First-principles data

* D03 Fe3Si, -0.8% uniaxial strain along [001]: PET-OMat-S (machine-learned potential) strain energy 0.374 meV/atom, uniaxial stress (tension positive) -1.322 GPa
* Rh3Cu6InSn2 (C2/m), +4.5% shear strain between [010] and [100]: optB86b-vdW DOS near E_F (about ±0.4 eV) 0.381 states/eV per atom
* Ta2CSn (R-3m): HSE06 ΔE_f -0.41 eV per atom
* In2Ga4PAs5 (P3m1): HISS mean atomic volume 23.8 Å³ per atom
* RbF2 (I4/mmm): r2SCAN mean atomic volume 18.7 Å³ per atom
* Cd4SbAsCl2 (I-4): PBEsol mean atomic volume 30.3 Å³ per atom
* ordered Fe2Al0.5Ga0.5B2 (C2/m): HSE06 ΔE_f -0.07 eV per atom
* Ga3B2As5 (I-4m2): r2SCAN+rVV10 mean atomic volume 18.7 Å³ per atom
* YScCd (I4mm): AM05 mean atomic volume 24.6 Å³ per atom
* Mg3Sc4Ru (P4/mmm): HSE06 DOS near E_F (about ±0.2 eV) 0.391 states/eV per atom, isotropic shear modulus μ (Hill approximation) 39.69 GPa, E_VRH 98.10 GPa, C11 150.2 GPa, C12 15.16 GPa, C13 43.50 GPa
* MgCdB4C4 (P2/m): r2SCAN electron effective mass m* 0.52 m_0
* K2Sb2STe2Se (P1): DD-RSH-CAM theoretical band-gap energy 1.89 eV
* Tl2HSBr (P4mm): PBEsol theoretical band-gap energy 0.90 eV
* Ca2BeSbBi (Cmc2_1): PET-OMAD-S+D3(BJ) (machine-learned potential) wavenumber of the lowest-lying optical phonon at the Brillouin zone centre (negative if imaginary) 53.64 1/cm, κ_l,avg (300 K) 2.357 W/(m K), orientation-averaged phonon thermal conductivity at 300 K for isotopically pure material 2.374 W/(m K)
* Fr3CsPt2H4 (Amm2), +3% biaxial strain in the (100) plane: HSE06 mean atomic volume 29.5 Å³ per atom
* ScSeF (C2/m), +2.25% biaxial strain in the (001) plane: HSE06+D3 longest F–neighbour distance in the first coordination sphere 2.196 Å, ε_zz (z normal to the (001) plane) -2.008 %
* AgCu5 (Cmmm): PBEsol DOS near E_F (about ±0.2 eV) 0.301 states/eV per atom, isotropic shear modulus μ (Hill approximation) 49.90 GPa, E_VRH 135.4 GPa, Voigt-Reuss-Hill Poisson ratio ν_VRH 0.356, longitudinal wave velocity of the polycrystalline aggregate 4.820 km s⁻¹, polycrystalline shear wave velocity 2.278 km s⁻¹
* NbSn3S2Se6 (P3m1), on the lattice of NbMo3S2Se6: r2SCAN+D3(BJ) (remark: without LO-TO splitting) maximum zone-center phonon frequency (no LO-TO splitting) 384 1/cm
* Na2BaSrP2 (P-4m2): HISS electron effective mass m* 0.24 m_0
* TiSiC2 (R3m), +1% biaxial strain in the (0001) plane: rev-vdW-DF2 mean atomic volume 11.9 Å³ per atom
* In5PAs4 (R3m): r2SCAN wavenumber of the lowest-lying optical phonon at the Brillouin zone centre (negative if imaginary) 33.04 1/cm, κ_l,avg (300 K) 22.87 W/(m K), 300 K lattice thermal conductivity (LTC) transverse to the c axis 24.10 W/(m K), orientation-averaged phonon thermal conductivity at 300 K for isotopically pure material 22.91 W/(m K) [expt.: InAs0.8P0.2 (alloy, F-43m): thermal conductivity 0.15 W/(cm K), or 15 W/(m K) (polycrystal, 300 K, melt-grown)]
* TiIn6 (Fm-3m), on the lattice of ZrIn6: WC (remark: doubtful) magnetic moment 0.00 Bohr magnetons per atom
* AuPSe2 (P1): r2SCAN+D3(BJ) mean atomic volume 23.7 Å³ per atom
* SrNiGa3 (I4mm): PBEsol bulk modulus B 73 GPa
* Co4PtNi (P6/mmm), at 3 GPa: EAM (force field) mean atomic volume 11.3 Å³ per atom
* Fe3GaSi2 (P6/mmm), +1.6% biaxial strain in the (0001) plane: LDA magnetic moment 0.00 Bohr magnetons per atom
* Pb2O3 (P21/c), +1% uniaxial strain along [100]: r2SCAN+rVV10 strain energy 0.566 meV/atom, uniaxial stress (tension positive) 1.176 GPa
* Y2Mn2FeCoGe4 (C222): LAK (remark: doubtful: it includes the strain energy of another functional's geometry) enthalpy of mixing ΔH_mix from the I-4m2 end members YMnFeGe2 and YMnCoGe2 -2.225 meV/atom
* Sc2In2Y3N7 (R3m): r2SCAN mean atomic volume 13.1 Å³ per atom
* L12 Ni3Ge, -1.5% biaxial strain in the (111) plane: rSCAN mean Fermi speed 1.564 10⁵ m/s
* BaCdOSe (P63mc), +1.5% biaxial strain in the (0001) plane: LDA theoretical band-gap energy 1.50 eV
* Pd5Ge7 (I4mm): r2SCAN ΔE_f -0.20 eV per atom